| Crystal | Functional | Magnetization M [μ_B/atom] |
|---|---|---|
| cubic perovskite BaVO3 | revTPSS | 0.18 |